First-principles data

According to r2SCAN+rVV10, LuAgMg2S4 (space group Cmmm) has an average volume per atom of 19 Å³ per atom.
According to DFT (r2SCAN), Ag2HgSnS4 (space group I-42m) has an average volume per atom of 25 Å³ per atom.
According to r2SCAN+U, RbTlVO3 (space group P21/m) has an average volume per atom of 20 Å³ per atom.
At the hybrid DFT (HSE06) level, Li3AgTa2Nb2O12 (space group Pn-3) shows an average volume per atom of 11 Å³ per atom.
At the DFT (PBEsol) level, Ca3Ta2N4 (space group P-3m1) shows an average volume per atom of 14 Å³ per atom.
According to r2SCAN+U, Ca4CrV3O12 (space group I41/a) has an average volume per atom of 12 Å³ per atom.
According to hybrid DFT (HSE06), Lu2AlO3(PO4) (space group Cm) has an average volume per atom of 13 Å³ per atom.
At the r2SCAN+rVV10 level, ZnGaAl2 (space group R-3m) shows an average volume per atom of 16 Å³ per atom.